1. Cl6 Na1 Np1 Tl1 (P-31c, No. 163): r2SCAN+U energy above the convex hull 7 meV/atom, mass per unit volume 3.82 g/cm3
2. InSeS (P21/c): r2SCAN+rVV10 band gap pressure coefficient -24.2 meV/GPa, computed derivative of the band gap with respect to ln V 0.84 eV, computed volume deformation potential of the minimum direct band gap 0.24 eV, bulk modulus −V(∂P/∂V) 34.6 GPa
3. N2 Sc4 Sn1 Zn1 (P-6m2, No. 187): DFT (r2SCAN) real permittivity ε′ at 633 nm -1.5, imaginary part of the dielectric constant at a wavelength of 633 nm 12
4. Co4 Fe3 Ge2 (P-3m1, No. 164): DFT (r2SCAN) imaginary part of the dielectric constant due to interband transitions at 3 eV 15, imaginary part of the dielectric constant due to interband transitions at 5 eV 7.4
5. Co5RuAl6 (Cmmm): DFT (r2SCAN) G 129 GPa, E-modulus 312 GPa, Poisson's ratio 0.21, mass per unit volume 6.60 g/cm3, bulk modulus −V(∂P/∂V) 180 GPa, universal anisotropy index (5G_V/G_R + K_V/K_R − 6) 0.31
6. Ga3 Nb1 Ru4 (Pmmm, No. 47): DFT (r2SCAN) real permittivity ε′ at 633 nm 15, imaginary part of the dielectric constant at a wavelength of 633 nm 21
7. Mg2 Sn2 Sr1 (P4/nmm, No. 129): DFT (r2SCAN) electronic density of states N(E_F) with SO coupling 0.18 per eV per atom
8. Co4 Pd1 Pt4 (I4/mmm, No. 139): DFT (r2SCAN) electronic density of states at the Fermi level N(E_F) 0.72 per eV per atom
9. U6Fe16Si7C (Fm-3m): DFT (r2SCAN) net spin moment 0.7 μB per atom
10. Sb3 Sc10 Te3 (P-62m, No. 189): DFT (r2SCAN) average Bader volume per Sc atom 14.4 Å3, average Bader volume per Sb atom 37.6 Å3, average Bader volume per Te atom 36.0 Å3
11. Am1 K5 O6 (C2/m, No. 12): DFT (r2SCAN) O 2p orbital occupancy per atom 4.8, VBM-referenced center of mass of the occupied O 2p partial DOS -2.23 eV
12. Ni2Pd6Cu3 (P-1): DFT (r2SCAN) electronic density of states at the Fermi level N(E_F) 0.58 per eV per atom